{"compound": "H/TiN(100) at a coverage of 22.4 atoms/nm² on the initially bare surface", "system": "recoil ejection of NH3 from the surface, kick along the outward normal to the group NH3 as a whole, which has 1 N-Ti bond to the surface and whose N lies 0.64 Å below the highest atom, 0.71 nm² cell at 0 K, one trajectory after a recoil of 1.163 eV", "method": "r2SCAN molecular dynamics", "remark": "may be off, as the trajectory didn't conserve energy well", "NH3 restoring force (t = 14.8 fs) [eV/Å]": 0.91, "NH3 restoring force (t = 34.3 fs) [eV/Å]": 0.50, "NH3 restoring force (t = 59.8 fs) [eV/Å]": 0.18, "NH3 restoring force (t = 88.3 fs) [eV/Å]": 0.06, "NH3 restoring force (t = 119.8 fs) [eV/Å]": 0.04}